{"formula": "CuPS3", "sg": "#136", "case": "Si on the P site, site fraction 1/8", "xc": "r2SCAN+SOC", "remark": "doubtful: it includes the strain energy of another functional's geometry", "substitution energy [eV]": -1.1}
{"formula": "FeNiCu2", "sg": "#99", "xc": "PET-OMat-S (machine-learned potential)", "shear modulus (Hill average) [GPa]": 62.13, "Young's modulus (Hill average) [GPa]": 163.9, "elastic constant C11 [GPa]": 261.2, "elastic constant C12 [GPa]": 63.53, "elastic constant C13 [GPa]": 126.9, "elastic constant C33 [GPa]": 199.1}
{"formula": "LaNiCuSi2", "sg": "#119", "case": "(100) surface plane, film 6.1 angstroms in thickness", "xc": "HISS", "computed band gap [eV]": 0.0}
{"formula": "LaVO4", "sg": "#88", "case": "(001) surface plane, film 5.9 angstroms in thickness", "xc": "LDA", "electron affinity [eV]": 3.8}
{"formula": "GaAl3N2P2", "sg": "#156", "case": "(11-20) surface plane, film 3.5 angstroms in thickness", "xc": "PET-OMAD-S (machine-learned potential)", "surface energy [J/m2]": 0.5}
{"formula": "Ba3AlO5", "sg": "#140", "case": "Cd on the Al site, site fraction 1/8", "xc": "r2SCAN+SOC", "remark": "doubtful: it includes the strain energy of another functional's geometry", "substitution energy [eV]": 8.1}
{"formula": "3R-Lu2CCl2", "case": "atomically thin sheet, 1-layer-thick film", "xc": "TM", "mean electron effective mass [m_e]": 0.31}
{"formula": "LaPb", "sg": "#141", "xc": "HSE12", "computed band gap [eV]": 0.0}
{"formula": "L12 NbRu3", "sg": "Pm-3m", "case": "Lu substituting for Nb, 1 in 8", "xc": "AM05", "density of states within about 0.4 eV of the Fermi level [states/eV per atom]": 1.179}
{"formula": "Ni4Pt4Cu", "sg": "I4/mmm", "xc": "AM05", "computed band gap [eV]": 0.0}
{"formula": "Mn3Ga2Al2", "case": "(100) film, about 8 Å thick (on the ordered crystal's own axes), with Sn for the outermost Al", "xc": "LDA+SOC", "computed band gap [eV]": 0.0}
{"formula": "Ag3ZnIn8", "case": "(111) film, about 11 Å thick", "xc": "HSE06", "work function [eV]": 4.0}
{"formula": "Co3Ni2Al5", "sg": "#123", "case": "(101) surface plane, film 11.1 angstroms in thickness", "xc": "EAM (force field)", "surface energy [J/m2]": 2.6}
{"formula": "HgZnSSe", "sg": "Pm", "xc": "PBEsol", "formation energy [eV/atom]": -0.4}
{"formula": "Ti3Nb2MoSi2", "sg": "#5", "xc": "PBEsol", "formation energy [eV/atom]": -0.5}
{"formula": "SnGe4Se4Te", "sg": "#160", "case": "(11-20) surface plane, film 4.0 angstroms in thickness", "xc": "HISS", "ionization energy [eV]": 5.4}
{"formula": "Pt5Ge", "sg": "C2/m", "case": "(110) surface, 13.4 Å film", "xc": "PBEsol", "surface energy [J/m2]": 1.7}
{"formula": "CuClI", "sg": "#2", "case": "(100) surface plane, film 16.2 angstroms in thickness", "xc": "HSE06", "work function [eV]": 6.5}
{"formula": "Pt9CuZn2", "sg": "#123", "xc": "PET-OMAD-S (machine-learned potential)", "bulk modulus [GPa]": 224}
{"formula": "Pt2Pd2Ni5", "sg": "#12", "case": "(100) surface plane, film 5.2 angstroms in thickness", "xc": "PBEsol+DMFT", "largest lasting moment of a d shell in the paramagnet [μB]": 0.839, "largest instantaneous moment of a d shell [μB]": 1.058, "mass enhancement of the quasiparticles": 3.902}
{"formula": "Ba2UCu2S5", "sg": "#12", "xc": "HSE06", "remark": "doubtful", "computed widest gap near the Fermi level [eV]": 1.441}
{"formula": "HCoOCl", "sg": "P63mc", "case": "(11-20) surface, 8.2 Å film", "xc": "r2SCAN", "electron affinity [eV]": 4.6}
{"formula": "Sc3Ga2N5", "sg": "Immm", "case": "(010) surface, 4.4 Å film", "xc": "HSE06", "computed band gap [eV]": 2.4}
{"formula": "BaRh2In9", "sg": "#191", "xc": "LDA", "density of states within about 0.4 eV of the Fermi level [states/eV per atom]": 0.318}